DFT results

## wurtzite GaN (space group P63mc), Mo on Ga's site, charge +1, spin 1, about C3v symmetry, nucleus: Ga with 4 N at 1.93 to 1.98 Å, 3.24 Å from the atom with the most spin, mean of 6 alike
PBEsol on HSE06 geometries results
remark: the isotropic part lacks core polarization
A_iso(⁶⁹Ga): 53.1 MHz
b(⁶⁹Ga) (axial hf term, A∥ = a + 2b): 2.68 MHz

## amorphous InGaZnO4 of low density (4.75 g/cm³), O atom (bonded to 1 In and 2 Zn; 2.84 Å from the defect) at interstitial H (charge +1; as a hydroxyl; nearest metals Ga at 2.4 Å, Zn at 2.6 Å, In at 2.7 Å, Ga at 3.2 Å and Zn at 3.3 Å)
r²SCAN results
remark: not checked against measurements; a learned potential made the glass; includes a lasting rearrangement of the glass; without the cell's charged background, about 0.2 eV higher per unit of positive charge; with the core hole its sign may differ
initial-state O 1s core-level binding energy shift relative to the O average in the defect-free film: -0.30 eV
ΔE_B(O 1s, initial state) with respect to the same site in the defect-free cell: 0.01 eV

## wz-GaN:Zn,Zr with 16.7% Zn and 16.7% Zr as percentages of all cation sites, biaxially strained (-2%) (0001) film, single Ga32Zn8Zr8N48 SQS, coherent polarization reversal through the layered hexagonal phase
LDA results
remark: not checked against measurements
polarization switching barrier: 457.6 meV per formula unit
energy of the polarization-reversed state with respect to the starting state, for a fixed dopant arrangement: -4.4 meV per formula unit
c-axis spontaneous polarization, half the polarization change on switching: 133.7 μC/cm2

## GaF3(01-12) (5-fold-coordinated site), reaction Ga* + 3 F* + 2 Hacnac(g) → Ga vacancy + GaF(acnac)2(g) + 2 HF(g) (acnac = 4-iminopent-2-en-2-olate) at a top Ga atom (originally bonded to 5 F), 2.01 nm² surface cell
rev-vdW-DF2//r²SCAN+rVV10 results
remark: r2SCAN+rVV10 missed its lab check on which materials etch
energy of the overall reaction per atom removed: 2.77 eV

## N2 O1 Si2 (space group #36), P_Si-P_Si, charge -1, spin 1/2, about C1 symmetry, nucleus: P with 3 N at 1.53 to 1.69 Å and 1 O at 1.59 Å, part of the defect, 4.84 Å from the atom with the most spin
PBEsol on HSE06 geometries results
remark: this charge is never the stable one
spin density integrated over the atom's Voronoi cell: 0.000 electrons

## amorphous phase of Hf2Si2O5N2, reaction Hf-N + H2 → Hf-H + H-N of one molecule with one Hf-N bond, reactive Hf–N bond of 2.05 Å, one chosen for a low product, attacked Hf bound to 3 N and 3 O, leaving N bound to 1 Si and 2 Hf, angles 116° and 130° to the bond
transition-state theory on r²SCAN+rVV10 results
remark: not checked against measurements; a learned potential made the glass; may be several orders of magnitude too high; the search is unsure in glasses with a metal; the attacked bond doesn't fully break; no tunnelling or back reaction
log₁₀ of the elementary-step rate constant in s⁻¹ once the molecule has reached the bond, at 25 °C: 5.8
log₁₀ of the pseudo-first-order rate constant per bond in s⁻¹, in equilibrium with gas at 1 bar and 25 °C: -8.4

## hydroxylated wz-ZnO(0001) with 5.6 bridging OH per nm², reaction O-ZnEt* + O → O-ZnO* + Et (ligand's substitution by a radical; following O-H* + ZnEt2 → O-ZnEt* + C2H6; the grafted Zn is bonded to one O and one OH of the surface), 1.08 nm² surface cell
HSE06-D3(BJ)//r²SCAN+rVV10 results
remark: not checked against measurements; other bonds change too; the polar slab has an unscreened field
energy of the separated products relative to the separated reactants: -0.83 eV

## SiMe2Cl2 adsorbed on Si(111), with one H on each top Si atom, molecular adsorption, coverage 0.87 nm⁻²
r²SCAN+rVV10 results
remark: not checked against measurements
E_slab+ads − E_slab − E_ads,free: -0.27 eV

## cleavage of the Zr–O bond by aqueous HF2⁻ in the Zr(OH)3-OZr(OH)3 cluster model of ZrO2, 3 added explicit waters, c(etchant) = 1 mol/L, via initial addition of the new group to the metal
ωB97M-V/C-PCM//B3LYP-D4 results
remark: this method missed its lab check; includes the metal's uptake of water; the metal may hold too few waters; forms with a further bridge, which can be much lower, were left out
relative Gibbs energy of the pre-reactive complex (25 °C, separated reactants as zero): -92.9 kJ/mol
activation free energy from the separated reactants to the first transition state (Zr–F bond formation) at 25 °C: -77.2 kJ/mol
Gibbs free energy of the first intermediate (bond intact, new non-water ligand on the metal) relative to the separated reactants at 25 °C: -163.4 kJ/mol
free energy of the second transition state (formation of the Zr–F bond) relative to the isolated reactants at 25 °C: -140.1 kJ/mol
relative Gibbs energy ΔG of INT2 (bond uncleaved, incoming non-water group bound to the metal, 25 °C, separated reactants as zero): -206.2 kJ/mol
Gibbs energy of the third transition state relative to the separated reactants (Zr-O forms and Zr-O breaks, 25 °C): -161.4 kJ/mol

## hydroxylated α-Al2O3(0001) slab bearing 15.3 bridging OH per square nanometer of surface, band of the Hf-O stretch of O bonded to two Al and Hf (mixed with the Al-O stretch of O bonded to two Al and Hf; one mode per cell) at the reacting site before the step O-H* + O-HfCl3* → (O)2HfCl2* + HCl (earlier: HfCl4 binds at O-H and loses Cl as HCl), cell area 1.4 nm²
r²SCAN+rVV10 results
remark: such values missed their lab check in r2SCAN+rVV10
harmonic frequency: 759 cm-1

## product complex of the gas-phase ligand exchange Co(Me-amd)2 + Zn(C2H5)2 → Co(Me-amd)(C2H5) + Zn(Me-amd)(C2H5), quartet; Me-amd: N,N'-dimethylacetamidinate
ωB97X-D3(BJ) results
Zn-N bond distance (bond that forms during the reaction): 2.04 Å
MBO(Zn–N) for the bond formed during the reaction: 0.67

## amorphous GeS2, one Cl2 molecule, at one cell's lowest site, centred 3.68 Å from the nearest atom of the undisturbed glass, closest contact Cl to S 2.65 Å, at rest
r²SCAN+rVV10 results
remark: a learned potential made the glass; for the intact gas, which may also react with the glass
highest harmonic frequency from the guest-only partial Hessian: 320 cm-1
2nd largest harmonic wavenumber of the guest species with the host immobilized: 140 cm-1
3rd highest guest harmonic frequency in the frozen-host approximation: 130 cm-1
4th highest harmonic eigenfrequency of the guest with the glass immobilised: 90 cm-1
5th highest harmonic eigenfrequency of the guest with the glass immobilised: 50 cm-1
6th highest harmonic eigenfrequency of the guest with the glass immobilised: 30 cm-1